Calculated properties

Crystal & Symmetry & System & Functional & Softest optical mode frequency at q = 0 (negative if unstable) [cm^-1] \\
\hline
CaZrCo2 & P4/mmm & keeping the CaZrIr2 lattice & PET-OMat-S (machine-learned potential) & 96.05 \\
Zr6Ga2FeN3 & C2/m & - & PBEsol & 55.57 \\